Computed values

The (110) surface of VNiSi [F-43m] (7.8 Å film) was studied in PBE, where its mean nearest-neighbor separation equals 2.320 Å, its distance between the top and bottom atomic planes of the slab equals 5.955 Å and its shortest interatomic distance d_min equals 2.274 Å.

Within PBE, a (100)-oriented PbMgO₂ surface [P4/nmm] (t_film = 6.4 Å) is found to have a mean nearest-neighbor separation of 2.073 Å, a distance between the top and bottom atomic planes of the slab of 5.621 Å and a shortest interatomic distance d_min of 1.893 Å.

Within PBEsol, the (0001) surface of Rh3Si2 [P-3m1] (15.1 Å film) is found to have a mean nearest-neighbor separation of 2.392 Å, a distance between the top and bottom atomic planes of the slab of 13.10 Å and a shortest interatomic distance d_min of 2.346 Å.

Within PBE, a (001)-oriented HfZr₂N₃ surface [I4/mmm] (t_film = 13.8 Å) is found to have a mean nearest-neighbor separation of 2.233 Å, a distance between the top and bottom atomic planes of the slab of 11.50 Å and a shortest interatomic distance d_min of 2.146 Å.